* L12 YbIn3 (111) surface, 7.9 Å film: SevenNet-0 (machine-learned potential) surface energy per unit area 0.48 J/m^2
* Sc3Mo4 (I4/mmm), (100) surface, 4.8 Å film: HISS (remark: doubtful: it includes the strain energy of another functional's geometry) surface energy per unit area 2.29 J/m^2
* Ba3SnCl2 (100) surface (Immm), 9.5 Å film: LDA surface energy per unit area 0.70 J/m^2
* Ti2FeIr (110) surface (P4/mmm), 4.2 Å film: PBEsol surface energy per unit area 2.32 J/m^2